Calculations on one H substituting for O in amorphous In-Sn-Zn oxide (In:Sn:Zn = 1:1:1) (charge -1, with H bonded to Sn at 1.95 Å, Zn at 2.01 Å, Sn at 2.11 Å, and 2.49 Å from the nearest O) with r2SCAN (remark: a learned potential made the glass; this method's wavenumbers just missed their lab check) yield a wavenumber of the stiffest harmonic H mode of 1194 cm^-1 and a Bader charge of H of -0.51 e.